At the r2SCAN meta-GGA level, trigonal Sr₃MnBi₂O₉ in P3̄m1, No. 164 shows a volume of 14.1 Å³/atom.
At the rev-vdW-DF2 level, orthorhombic GaB₇N₈ in Imm2, No. 44 shows a volume of 9.8 Å³/atom.